Simulation summary

[HISS+SOC] V3Te2 [I4/mmm], sheet, 3 layers: calculated E_gap = 0.00 eV
[HISS] (11-20)-oriented ordered AlAs0.4Sb0.6 surface [R3m], t_film = 8.4 Å: ionization potential (IP) = 5.69 eV
[LDA] Ta3Si5C8 [P3m1], Nb replacing Ta (site 1 of 3), 16.7% Nb doping: electronic density of states near the Fermi level (within about 0.4 eV) = 0.326 states/eV per atom
[r2SCAN] In2Cu2Hf2SeS5 [Pm]: harmonic mean of the directional hole effective masses = 0.463 m_e, alloy formation enthalpy from the P21/m parent compounds InCuHfSe3 and InCuHfS3 = 7.339 meV per atom